4H-silicon carbide in P6_3mc, B_C–F_i center, 4H polytype, charge +1, spin 1/2, on the quasi-cubic site of C, about Cs symmetry, nucleus: F with 1 B at 1.43 Å and 1 Si at 1.68 Å, part of the defect, 1.43 Å from the atom with the most spin | PBEsol on HSE06 geometries (remark: in a test radical the isotropic part was over 25% off the all-electron value) | ¹⁹F isotropic hfc constant 100 MHz | axial component b of the fluorine-19 hyperfine interaction (A∥ = a_iso + 2b) 62.7 MHz
α-quartz silicon dioxide in P3_221, B_Si–F_O center, charge -1, spin 1/2, about C1 symmetry, nucleus: F with 1 B at 1.48 Å, part of the defect, 2.1 Å from the atom with the most spin | r2SCAN on HSE06 geometries (remark: this charge is never the stable one; in a test radical the isotropic part was over 25% off the all-electron value) | ¹⁹F isotropic hfc constant 1070 MHz | axial component b of the fluorine-19 hyperfine interaction (A∥ = a_iso + 2b) 123 MHz
monoclinic hafnium dioxide, N_O–F_i center, charge -1, spin 1/2, on the O site with 3 Hf at a mean 2.08 Å, about C1 symmetry, nucleus: F with 1 N at 2.15 Å, 3 Hf at 2.20 to 2.57 Å and 3 O at 2.34 to 2.46 Å, part of the defect, 2.15 Å from the atom with the most spin | r2SCAN on HSE06 geometries (remark: this charge is never the stable one; in a test radical the isotropic part was over 25% off the all-electron value) | ¹⁹F isotropic hfc constant 577 MHz | axial component b of the fluorine-19 hyperfine interaction (A∥ = a_iso + 2b) 153 MHz